Calculated properties

According to DFT (PBE), ordered AgI0.5Br0.5 (P4/nmm, No. 129) has a formation energy of -0.3 eV/atom. According to DFT (r2SCAN), the (100) surface of CsCrCl3 (C2/m) (12.4 Å film) (remark: not the ground state) has a mean distance to the nearest neighbour of 2.631 Å, a distance between the film's outermost nuclei of 10.40 Å and a shortest distance between two atoms of 2.374 Å. At the DFT (PBEsol) level, CoCuSi4 (R-3m, No. 166) shows a theoretical band gap of 0.0 eV. At the PBE+D2 level, AgAl4Ni2Ru (R-3m, No. 166) shows a density of states within about 0.4 eV of the Fermi level of 0.303 states/eV per atom. According to rev-vdW-DF2, a sheet of ReAg2Cl6 (R-3) (2 layers) has an electron affinity of 5.7 eV. At the PBE+D3 level, the (110) face of CdO (F-43m, No. 216) (film 3.6 angstroms in thickness) shows an ionization potential of 5.7 eV. At the DFT (PBE) level, B substituting for C in Ti2NbCN2 (P3m1) (1 in 4) shows a substitution energy of 0.6 eV. According to DFT (PBE), SrAg5 (P6/mmm) has a formation energy of -0.2 eV/atom. At the DFT (PBEsol) level, a (10-10) thin film of SZr (slab thickness of about 12 Å) shows a density of states within about 0.2 eV of the Fermi level of 0.540 states/eV per atom. According to DFT (LDA), the (100) face of Ge2IrPt (Pmn21, No. 31) (film 7.3 angstroms in thickness) has a density of states within about 0.4 eV of the Fermi level of 0.513 states/eV per atom. According to DFT (PBE), the (100) face of O4TiV (Cmmm, No. 65) (film 6.4 angstroms in thickness) (remark: doubtful: it includes the strain energy of another functional's geometry) has a surface energy of 0.2 J/m2. According to PET-OMat-S (machine-learned potential), neutral v(Nb) in C3NbTa2 (P-3m1, No. 164) (supercell size: 24 atoms, reference: pure elements) has a formation energy of 3.7 eV.